Calculated properties

According to r2SCAN, Ag₂Mg₂TeO₆ [#12] has a shortest Te–O bond length of 1.89 Å, a shortest Mg–O bond length of 2.07 Å and a shortest Ag–O bond length of 2.10 Å.
According to HSE06, CrC3N3H6S6 [R-3] has a calculated band gap of 3.51 eV.
At the r²SCAN+rVV10 level, Rb₂CaSn₂S₄ [#12] shows a hole mass along the b-axis of 0.31 m_e, a hole effective mass at 2° from the a axis of 1.0 m_e and an effective mass of holes at 2° to the ab-plane normal of 17 m_e.
At the r²SCAN shifted to the HSE06 gap level, BaZnBe₂(BO₃)₂F₂ [#147] shows an ordinary refractive index at 589 nm of 1.69 and a refractive index along the c axis at 589 nm of 1.65.
According to r2SCAN, RhAuSn₂ [#164] has an E_f of -0.34 eV atom⁻¹.
According to r2SCAN, NpAsP [#129] has a total magnetic moment per atom of 0.00 μB/atom.
At the r2SCAN level, Y₅PtCu₂ [#140] shows a plasma frequency ωp of 2.15 eV, an RMS Fermi velocity of 2.11 ×10⁵ m/s, a ρ0λ product of 24.5 ×10⁻¹⁶ Ω m², an ωp,min of 1.89 eV, a largest principal plasma frequency of 2.27 eV and a ρλ along the most favorable axis of 22.2 ×10⁻¹⁶ Ω m².
According to r2SCAN, Sc₆Zn₂ON [#225] has a plasma frequency ωp of 2.26 eV, an RMS Fermi velocity of 2.87 ×10⁵ m/s and a ρ0λ product of 27.7 ×10⁻¹⁶ Ω m².
According to r2SCAN, rhodium orthovanadate [#30] has a K/μ of 2.46, a speed of longitudinal sound waves of 7.48 km/s, a transverse sound velocity of 3.84 km/s, a Debye velocity of 4.30 km/s, a θD of 593 K and a κ_min of 1.8 W/mK.
According to HSE06, CuSn(NH₃)₂(OH)₆ [#2] has a calculated band gap of 4.34 eV.
At the r²SCAN+U level, Ba₃Fe₂WO₉ [#164] shows a m* of holes parallel to the (001) plane of 1.2 m_e and a hole effective mass along [001] of 2.6 m_e.
At the r2SCAN level, Ca₃CrN₃ [#63] shows a total magnetic moment per atom of 0.00 μB/atom.
At the r²SCAN+rVV10 level, NaBaCdAs₂ [#12] shows a distance between nearest arsenic atoms of 2.51 Å, a shortest Cd–As bond length of 2.73 Å, a shortest Na–As bond length of 2.90 Å and a shortest Ba–As bond length of 3.26 Å.
At the r²SCAN+rVV10 shifted to the HSE06 gap level, Zn2Br3Cl [Pmm2] shows an absorption threshold for vertical transitions at α = 1 μm⁻¹ of 4.45 eV, a calculated energy difference ΔE (absorption onset minus band gap) of 0.13 eV, an absorption threshold for vertical transitions at α = 10 μm⁻¹ of 5.51 eV, an α_dir(589 nm) of 0.00 per μm and an ideal PCE at 0.5 μm absorber thickness (direct transitions only) of 0.0 %.
At the r2SCAN level, Mg4RhIrIn2 [P-6m2] shows a product of resistivity and electron mean free path along the least favourable axis of 14.1 ×10⁻¹⁶ Ω m².
According to r2SCAN, Rh₂VGa [#123] has a total magnetic moment per atom of 0.00 μB/atom.
According to r2SCAN, TiW₂ [#139] has an E_f of -0.03 eV atom⁻¹.
At the r²SCAN+U level, CoTcF₆ [#148] shows an E_f of -2.45 eV atom⁻¹.
According to r²SCAN+U+rVV10, VF4 [Pbam] has an effective density of states at the valence band edge at room temperature of 2.3e+21 per cm³, an energy separation to the next valence band of the same spin of 0.00 eV and an energy distance to the opposite-spin VBM of 1.99 eV.
At the r²SCAN+U level, MgCoTeO₆ [#149] shows a m* of holes parallel to the (001) plane of 5.6 m_e and a hole effective mass along [001] of 2.6 m_e.
At the r2SCAN level, TaNb₂Mo [#216] shows a shear modulus of 38.0 GPa, a modulus of elasticity in tension of 107 GPa, a Poisson coefficient of 0.41, a density ρ of 11.1 g/cm^3, a bulk modulus of elasticity of 206 GPa and a universal anisotropic index of 1.7.
At the r2SCAN level, Sc₂GaGe [#38] shows a Ge 4s electron count per atom (filled states) of 1.3, a Ge 4s-band center vs. EF (occupied states) of -8.79 eV, a Ge 4p electron count per atom (filled states) of 3.2 and a Ge 4p-band center vs. EF (occupied states) of -2.79 eV.
According to r2SCAN, Ca2PuHfN4 [P2/m] has a volume of 14.0 A^3/atom.
According to r2SCAN, La₂Zn [#62] has an electric field gradient Vzz at Zn of 1.57 ×10²¹ V/m², a (Vxx − Vyy)/Vzz at the Zn site of 0.05, a magnitude of the Zn quadrupole coupling constant of 4.63 MHz and a max. NQR freq. (Zn) of 1.39 MHz.